At the r2SCAN+U+rVV10 level, tungsten(IV) chloride (P-1) shows an average phonon frequency of the W atoms of 129 cm^-1 and an average phonon frequency of the Cl atoms of 202 cm^-1.

At the r2SCAN+SOC level, conduction electrons in AlSiP3 (Pnma) (remark: The undoped crystal's own electrons and holes change the coefficient by 10 μV/K or more up to 10¹⁸ per cm³ at 600 K and up to 10¹⁹ at 900 K, and the second set's often at heavier doping and lower temperature too. Those values hang on the gap, and on giving electrons and holes the same relaxation time. r2SCAN usually makes a gap too narrow. HSE06 gives these bands a gap of 0.87 eV) shows a maximum PF/τ at 300 K of 4.7 ×10¹⁰ W/(m K² s), a maximum PF/τ at 600 K of 13 ×10¹⁰ W/(m K² s) and a maximum PF/τ at 900 K of 24 ×10¹⁰ W/(m K² s).